Relaxed structures from a DFT study of Mg on Si's site at the C core of the 30° Shockley partial in SiC (F-43m)

They can include metastable forms and reference structures, such as a clean host or a free molecule. Learned potentials proposed many of the starting structures, and made any amorphous part.

The defect in the dipole's cell (C288MgSi287), relaxed in r2SCAN:
576
Lattice="16.4965 -15.1155 0.7512 15.6266 15.1155 -0.6638 0 0 12.3218" pbc="T T T"
C 9.606 7.23 -0.272
Si 20.339 5.351 -0.164
C 20.322 7.226 -0.172
Si 11.401 7.849 -0.188
Si 22.092 7.861 -0.228
C 11.422 9.749 -0.171
Si 13.284 2.827 -0.083
Si 18.617 2.834 -0.072
C 13.227 4.712 -0.138
C 18.574 4.715 -0.12
Si 15.004 5.338 -0.118
C 14.988 7.224 -0.132
Si 16.766 7.85 -0.128
C 16.769 9.735 -0.106
Si 13.218 10.368 -0.111
Si 18.546 10.361 -0.125
C 18.562 12.241 -0.076
Si 16.939 0.312 0.041
C 16.859 2.197 -0.046
C 13.264 12.262 -0.043
Si 15.067 12.897 -0.024
C 9.977 -0.373 0.124
C 15.181 -0.32 0.06
Si 11.669 0.3 0.055
C 13.505 -2.837 0.173
Si 9.987 -2.26 0.238
Si 20.637 -2.19 0.186
C 22.515 -5.319 0.312
C 24.321 -2.755 0.336
Si 8.252 -4.814 0.368
Si 24.312 -4.685 0.387
C 8.271 -2.996 0.365
C 6.463 -5.395 0.453
Si 4.699 -2.239 0.542
Si 26.151 -2.189 0.637
C 4.715 -0.358 0.639
Si 3.037 0.321 0.728
C 31.677 -0.322 0.836
C 26.31 -0.289 0.922
Si 29.929 0.32 0.886
C 3.186 2.213 0.875
Si 5.012 2.814 0.957
C 5.091 4.72 1.041
Si 26.541 2.905 1.127
C 8.877 2.08 1.157
C 26.547 4.768 1.164
Si 6.91 5.34 1.2
Si 8.704 7.874 1.243
C 7.351 -0.502 1.264
C 24.765 2.338 1.264
C 10.53 4.71 1.332
Si 22.993 5.39 1.288
C 22.985 7.253 1.296
Si 24.757 0.528 1.45
Si 10.585 2.821 1.397
Si 21.265 2.854 1.407
C 15.906 4.711 1.431
C 21.236 4.731 1.368
Si 12.313 5.336 1.386
Si 17.676 5.341 1.42
C 12.308 7.23 1.365
C 17.658 7.223 1.408
Si 14.092 7.851 1.405
Si 19.431 7.852 1.379
C 14.106 9.744 1.429
C 19.429 9.729 1.397
Si 15.892 10.369 1.444
C 23.132 -0.296 1.544
C 14.188 2.195 1.482
C 19.518 2.207 1.473
Si 15.953 2.826 1.481
C 15.931 12.259 1.504
Si 17.721 12.895 1.492
C 12.53 -0.328 1.63
C 17.852 -0.317 1.594
Si 8.99 0.25 1.598
Si 14.282 0.31 1.592
Si 19.602 0.324 1.564
C 14.396 -12.902 1.684
Si 16.183 -12.271 1.661
C 16.229 -10.381 1.724
Si 18.02 -9.756 1.734
Si 16.223 -4.719 1.74
C 16.177 -2.833 1.694
Si 12.61 -2.21 1.713
Si 17.945 -2.203 1.69
Si 12.696 -9.733 1.774
C 12.692 -7.856 1.795
C 18.032 -7.862 1.761
Si 14.469 -7.23 1.764
Si 19.823 -7.239 1.797
C 14.449 -5.347 1.755
C 19.813 -5.342 1.781
Si 10.889 -4.736 1.819
Si 21.599 -4.711 1.829
C 10.858 -2.859 1.787
C 21.564 -2.813 1.77
Si 7.351 -2.3 1.845
Si 23.346 -2.173 1.803
C 23.403 -7.854 1.898
Si 9.137 -7.245 1.896
C 9.125 -5.381 1.91
C 25.219 -5.322 1.963
Si 5.574 -4.763 2.008
C 5.584 -2.898 2.035
Si 27.025 -4.729 2.108
Si 5.745 0.282 2.102
C 27.061 -2.828 2.178
Si 28.883 -2.218 2.255
C 2.184 -0.328 2.27
Si 0.441 0.316 2.319
C 29.017 -0.32 2.404
C 5.779 2.091 2.436
Si 27.299 0.342 2.484
C 27.38 2.231 2.638
C 7.822 4.838 2.733
Si 25.664 5.389 2.728
Si 23.878 2.947 2.825
C 23.881 4.792 2.815
Si 9.586 5.34 2.837
C 9.628 7.259 2.807
C 22.159 2.231 2.95
Mg 7.756 2.722 2.896
C 13.224 4.708 2.943
Si 20.34 5.354 2.916
C 14.989 7.225 2.948
C 20.324 7.23 2.908
Si 11.407 7.865 2.891
Si 22.094 7.869 2.852
C 11.426 9.765 2.91
C 11.495 2.183 2.981
C 16.86 2.198 3.032
Si 13.269 2.819 3.002
Si 18.617 2.835 3.007
C 18.575 4.717 2.959
Si 15.001 5.336 2.963
Si 16.768 7.852 2.953
C 16.776 9.739 2.974
Si 13.219 10.375 2.971
Si 18.557 10.367 2.956
C 13.258 12.269 3.039
C 18.597 12.254 3.005
C 15.196 -0.321 3.137
C 20.496 -0.308 3.132
Si 11.586 0.302 3.144
Si 16.946 0.313 3.119
Si 22.218 0.351 3.064
Si 15.058 12.898 3.058
C 17.046 -12.905 3.192
Si 13.536 -12.26 3.245
Si 18.848 -12.28 3.198
Si 15.273 -2.205 3.222
C 9.802 -0.357 3.231
C 13.567 -10.374 3.298
C 18.901 -10.385 3.274
Si 20.706 -9.768 3.325
Si 15.351 -9.747 3.275
C 15.355 -7.86 3.299
C 20.72 -7.863 3.35
Si 11.805 -7.234 3.348
Si 17.139 -7.235 3.299
C 11.788 -5.36 3.343
C 17.122 -5.346 3.289
Si 13.554 -4.723 3.296
Si 18.904 -4.72 3.306
C 13.514 -2.841 3.252
C 18.858 -2.83 3.254
Si 9.946 -2.224 3.322
Si 20.63 -2.196 3.272
C 10.033 -7.867 3.408
Si 22.517 -7.237 3.427
C 22.518 -5.321 3.399
C 24.325 -2.753 3.417
C 6.456 -5.377 3.533
Si 8.217 -4.733 3.454
Si 24.315 -4.687 3.469
C 8.179 -2.821 3.455
Si 4.766 -2.248 3.626
Si 26.166 -2.2 3.716
C 4.935 -0.369 3.719
Si 3.144 0.303 3.803
C 31.647 -0.322 3.921
C 26.372 -0.309 4
Si 29.905 0.322 3.976
C 3.227 2.196 3.988
Si 5.054 2.792 4.001
Si 24.751 0.528 4.1
C 5.105 4.704 4.113
Si 26.544 2.909 4.213
C 26.548 4.77 4.247
Si 6.919 5.331 4.234
C 24.776 2.334 4.341
Si 8.707 7.874 4.317
C 10.522 4.691 4.41
C 21.234 4.732 4.449
Si 22.99 5.393 4.374
C 12.305 7.226 4.444
C 22.984 7.254 4.374
Si 10.572 2.78 4.511
Si 21.259 2.855 4.494
C 15.907 4.711 4.511
Si 12.304 5.327 4.463
Si 17.676 5.341 4.5
C 17.658 7.223 4.489
Si 14.091 7.849 4.485
Si 19.431 7.85 4.461
C 14.106 9.742 4.507
C 19.428 9.726 4.482
Si 15.893 10.369 4.523
C 23.189 -0.275 4.626
C 8.893 2.047 4.584
C 14.192 2.195 4.562
C 19.512 2.207 4.553
Si 15.955 2.826 4.56
C 15.933 12.259 4.578
Si 17.722 12.895 4.564
Si 16.179 -12.27 4.746
C 12.537 -0.33 4.679
C 17.841 -0.318 4.676
Si 14.285 0.31 4.655
Si 19.586 0.323 4.653
C 14.388 -12.9 4.767
C 16.226 -10.38 4.806
Si 18.019 -9.754 4.815
C 18.031 -7.861 4.842
Si 14.468 -7.23 4.845
C 14.447 -5.347 4.837
Si 16.221 -4.719 4.822
C 10.859 -2.865 4.844
C 16.174 -2.834 4.776
Si 12.61 -2.212 4.781
Si 17.94 -2.203 4.772
Si 12.696 -9.732 4.857
C 12.692 -7.856 4.878
Si 19.823 -7.238 4.877
C 19.814 -5.34 4.863
Si 10.89 -4.739 4.886
Si 21.602 -4.707 4.913
C 21.572 -2.806 4.851
Si 23.359 -2.158 4.888
Si 8.97 0.249 4.873
C 23.407 -7.859 5.006
Si 9.136 -7.248 4.957
C 9.127 -5.386 4.955
C 25.218 -5.322 5.046
Si 5.574 -4.77 5.101
Si 7.341 -2.297 5.109
Si 27.022 -4.725 5.191
C 5.58 -2.909 5.151
C 27.054 -2.822 5.269
Si 28.874 -2.211 5.341
C 2.193 -0.327 5.316
Si 0.446 0.316 5.376
Si 5.732 0.288 5.355
C 28.987 -0.313 5.499
Si 27.245 0.351 5.597
C 5.968 2.174 5.573
C 7.351 -0.499 5.69
C 27.37 2.235 5.725
C 7.814 4.665 5.837
Si 25.657 5.392 5.81
Si 7.836 2.739 5.881
Si 23.881 2.917 5.906
C 23.88 4.779 5.889
Si 9.605 5.313 5.915
C 9.608 7.229 5.887
Si 22.092 7.86 5.933
C 22.155 2.228 6.024
C 13.229 4.712 6.023
C 18.574 4.715 6.041
Si 15.004 5.338 6.043
Si 20.338 5.351 5.998
C 14.989 7.226 6.029
C 20.323 7.225 5.99
Si 11.401 7.851 5.969
Si 16.767 7.852 6.033
C 11.421 9.752 5.988
Si 13.218 10.37 6.048
Si 18.549 10.363 6.036
Si 22.24 0.349 6.132
C 11.543 2.183 6.08
C 16.858 2.197 6.115
Si 13.289 2.824 6.09
Si 18.616 2.833 6.09
C 16.772 9.737 6.055
C 18.57 12.246 6.086
C 13.263 12.264 6.115
Si 15.065 12.897 6.135
C 15.18 -0.32 6.221
C 20.499 -0.303 6.196
Si 11.678 0.298 6.224
Si 16.937 0.312 6.201
C 17.049 -12.905 6.271
Si 13.528 -12.261 6.329
Si 18.851 -12.277 6.279
C 13.503 -2.837 6.334
C 18.857 -2.83 6.333
Si 15.266 -2.205 6.304
Si 20.628 -2.19 6.349
C 9.997 -0.395 6.316
C 13.565 -10.375 6.38
C 18.904 -10.385 6.35
Si 20.711 -9.774 6.397
Si 15.349 -9.748 6.356
C 15.355 -7.861 6.38
C 20.72 -7.869 6.43
Si 11.799 -7.23 6.43
Si 17.138 -7.235 6.379
C 11.778 -5.354 6.425
C 17.122 -5.346 6.369
Si 13.548 -4.72 6.377
Si 18.903 -4.72 6.386
Si 9.998 -2.264 6.408
C 10.024 -7.854 6.489
Si 22.513 -7.237 6.511
C 22.515 -5.323 6.484
Si 8.255 -4.817 6.53
C 8.278 -3.001 6.528
C 24.318 -2.758 6.5
C 6.465 -5.396 6.614
Si 24.312 -4.686 6.551
Si 4.71 -2.233 6.705
Si 26.146 -2.176 6.807
C 4.738 -0.338 6.811
Si 3.051 0.318 6.894
C 31.671 -0.322 6.994
Si 29.922 0.321 7.047
C 26.293 -0.281 7.097
C 3.236 2.209 7.061
Si 5.068 2.817 7.108
C 5.099 4.712 7.205
Si 26.521 2.902 7.295
C 26.544 4.768 7.327
Si 6.908 5.311 7.335
C 7.372 -0.507 7.428
C 24.749 2.349 7.418
Si 8.707 7.866 7.399
C 8.797 2.138 7.523
C 10.527 4.699 7.492
C 21.237 4.73 7.53
Si 12.313 5.331 7.543
Si 22.993 5.391 7.451
C 12.304 7.226 7.525
C 22.985 7.254 7.456
Si 19.432 7.852 7.541
C 19.517 2.207 7.635
Si 10.575 2.803 7.56
Si 15.959 2.826 7.646
Si 21.266 2.851 7.572
C 15.907 4.711 7.592
Si 17.677 5.342 7.581
C 17.659 7.224 7.569
Si 14.091 7.85 7.565
C 14.104 9.743 7.589
C 19.431 9.73 7.559
Si 15.891 10.369 7.605
C 23.088 -0.307 7.668
Si 19.596 0.323 7.725
Si 24.724 0.532 7.749
C 14.199 2.194 7.652
C 15.931 12.259 7.663
Si 17.721 12.895 7.651
C 14.392 -12.901 7.846
Si 16.18 -12.271 7.824
C 12.538 -0.33 7.8
C 17.847 -0.318 7.755
Si 9.007 0.262 7.752
Si 14.288 0.31 7.758
C 16.228 -10.381 7.885
Si 18.02 -9.755 7.894
Si 12.692 -9.733 7.936
C 18.03 -7.863 7.922
Si 14.466 -7.23 7.924
C 14.447 -5.347 7.915
C 19.81 -5.346 7.942
Si 16.22 -4.719 7.901
C 16.175 -2.834 7.855
C 21.555 -2.818 7.931
Si 12.614 -2.212 7.878
Si 17.942 -2.203 7.851
C 12.691 -7.857 7.956
Si 19.82 -7.242 7.956
Si 10.891 -4.739 7.983
Si 21.595 -4.711 7.993
C 10.863 -2.865 7.957
Si 7.361 -2.305 8.006
Si 23.331 -2.163 7.954
C 23.414 -7.886 8.076
Si 9.137 -7.246 8.058
C 9.127 -5.383 8.072
C 25.218 -5.33 8.125
Si 5.577 -4.763 8.169
C 5.59 -2.895 8.197
Si 27.023 -4.73 8.268
C 27.062 -2.831 8.34
Si 5.797 0.274 8.27
Si 28.882 -2.217 8.415
C 2.185 -0.327 8.427
Si 0.44 0.316 8.476
C 29.023 -0.321 8.564
Si 27.297 0.329 8.652
C 5.985 2.154 8.653
C 27.373 2.227 8.799
C 7.81 4.665 8.924
Si 25.662 5.39 8.891
Si 7.813 2.745 8.952
Si 23.888 2.953 8.989
C 23.878 4.8 8.977
Si 9.605 5.314 9.002
C 9.607 7.227 8.969
Si 22.095 7.869 9.013
C 11.491 2.18 9.146
C 22.165 2.227 9.11
C 13.222 4.706 9.104
C 18.577 4.717 9.121
Si 15.002 5.335 9.123
Si 20.342 5.353 9.078
C 14.987 7.224 9.109
C 20.325 7.23 9.07
Si 11.401 7.85 9.051
Si 16.768 7.852 9.113
C 16.776 9.74 9.135
C 11.418 9.751 9.069
Si 13.214 10.369 9.131
Si 18.558 10.368 9.116
Si 22.221 0.337 9.217
C 16.866 2.198 9.197
Si 13.271 2.817 9.163
Si 18.621 2.834 9.17
C 13.256 12.263 9.199
C 18.598 12.257 9.164
Si 15.056 12.896 9.217
C 17.053 -12.904 9.35
C 15.201 -0.322 9.303
C 20.489 -0.307 9.292
Si 11.588 0.3 9.309
Si 16.95 0.313 9.283
Si 13.526 -12.262 9.405
Si 18.857 -12.276 9.359
C 18.903 -10.383 9.434
Si 15.347 -9.747 9.434
C 17.12 -5.345 9.449
C 13.517 -2.843 9.416
C 18.855 -2.83 9.415
Si 15.275 -2.206 9.385
Si 20.627 -2.193 9.431
C 9.795 -0.348 9.396
C 13.565 -10.375 9.458
Si 20.704 -9.766 9.487
C 15.354 -7.859 9.459
C 20.719 -7.865 9.509
Si 11.805 -7.235 9.511
Si 17.136 -7.234 9.458
C 11.79 -5.362 9.507
Si 13.555 -4.723 9.459
Si 18.901 -4.72 9.465
Si 9.947 -2.221 9.485
C 10.033 -7.866 9.57
Si 22.516 -7.243 9.588
C 22.519 -5.327 9.558
Si 8.219 -4.735 9.615
Si 24.315 -4.683 9.628
C 8.181 -2.822 9.618
C 24.329 -2.747 9.574
C 6.457 -5.377 9.694
Si 4.767 -2.243 9.782
Si 26.177 -2.19 9.882
C 4.942 -0.351 9.869
Si 3.142 0.303 9.959
C 31.649 -0.324 10.078
Si 29.908 0.319 10.134
Si 24.775 0.53 10.125
C 3.249 2.198 10.133
C 26.417 -0.316 10.193
Si 5.066 2.809 10.195
C 5.099 4.71 10.281
Si 26.54 2.908 10.376
C 26.552 4.772 10.408
Si 6.903 5.318 10.425
C 24.783 2.343 10.506
Si 22.993 5.394 10.535
C 22.985 7.256 10.537
Si 8.705 7.867 10.482
C 8.748 2.125 10.587
Si 10.551 2.794 10.645
C 10.517 4.691 10.576
C 21.237 4.731 10.611
Si 12.308 5.326 10.627
C 12.301 7.222 10.606
C 17.658 7.223 10.649
Si 14.089 7.848 10.646
Si 19.431 7.851 10.621
C 19.428 9.727 10.642
C 14.193 2.194 10.721
C 19.519 2.207 10.717
Si 15.957 2.826 10.721
Si 21.267 2.853 10.651
C 15.907 4.711 10.672
Si 17.677 5.341 10.66
C 14.104 9.74 10.668
Si 15.891 10.368 10.684
C 15.93 12.258 10.738
Si 17.719 12.895 10.723
C 12.537 -0.33 10.842
C 17.848 -0.317 10.843
C 23.204 -0.269 10.778
Si 14.287 0.309 10.817
Si 19.596 0.324 10.814
C 14.386 -12.901 10.922
Si 16.173 -12.268 10.899
C 16.176 -2.834 10.939
Si 12.612 -2.214 10.943
Si 17.943 -2.203 10.934
C 16.225 -10.378 10.963
Si 12.697 -9.731 11.017
Si 18.016 -9.749 10.974
C 12.694 -7.855 11.04
C 18.03 -7.858 11
Si 14.469 -7.229 11.007
Si 19.821 -7.235 11.037
C 14.449 -5.347 10.999
C 19.814 -5.338 11.021
Si 10.891 -4.739 11.048
Si 16.222 -4.719 10.984
C 10.859 -2.862 11.005
C 21.574 -2.804 11.007
Si 23.362 -2.145 11.038
Si 8.925 0.264 11
Si 9.137 -7.247 11.119
C 9.127 -5.384 11.118
Si 21.602 -4.703 11.069
C 23.412 -7.882 11.154
C 25.217 -5.329 11.205
Si 5.573 -4.769 11.26
C 5.576 -2.906 11.308
Si 7.335 -2.295 11.267
Si 27.022 -4.733 11.353
C 27.06 -2.835 11.432
Si 28.879 -2.213 11.503
C 2.188 -0.326 11.47
Si 0.443 0.316 11.532
Si 5.713 0.289 11.526
C 29.008 -0.316 11.667
Si 27.269 0.342 11.737
C 5.936 2.175 11.747
C 7.336 -0.491 11.848
C 27.38 2.231 11.884
Si 7.771 2.769 12.039
C 7.8 4.68 12.005
Si 25.66 5.394 11.969
Si 23.895 2.916 12.051
C 23.885 4.778 12.055
Si 9.599 5.317 12.088
C 11.518 2.185 12.211
C 22.166 2.232 12.189
Si 22.263 0.358 12.278
C 17.041 -12.904 12.417
Si 18.837 -12.273 12.426
C 20.521 -0.302 12.365
Si 13.533 -12.262 12.487
C 13.568 -10.375 12.54
C 18.9 -10.38 12.505
Si 15.35 -9.747 12.516
C 15.357 -7.86 12.541
Si 17.139 -7.234 12.54
C 17.125 -5.345 12.53
Si 13.55 -4.72 12.538
Si 18.906 -4.718 12.546
C 18.863 -2.827 12.495
Si 15.268 -2.205 12.465
Si 20.704 -9.766 12.569
C 20.718 -7.862 12.586
Si 11.801 -7.23 12.59
C 11.78 -5.353 12.586
C 10.025 -7.853 12.651
Si 22.512 -7.231 12.666
